* Ca2GaGe3 [#69]: r²SCAN absorption cross section per unit volume of a small sphere in water from 400 to 700 nm 14 μm²/μm³, absorption cross section per unit volume of a small sphere in water from 700 to 1350 nm 9.8 μm²/μm³
* B2Hf2Ru5Sb [#127]: r²SCAN absorption cross section per unit volume of a small sphere in water from 400 to 700 nm 7.5 μm²/μm³, absorption cross section per unit volume of a small sphere in water from 700 to 1350 nm 3.0 μm²/μm³
* Cu5Si [#189]: r²SCAN absorption cross section per unit volume of a small sphere in water from 400 to 700 nm 23 μm²/μm³, absorption cross section per unit volume of a small sphere in water from 700 to 1350 nm 3.3 μm²/μm³
* Ag3GaLa2Zn4 [#115]: r²SCAN absorption cross section per unit volume of a small sphere in water from 400 to 700 nm 26 μm²/μm³, absorption cross section per unit volume of a small sphere in water from 700 to 1350 nm 4.4 μm²/μm³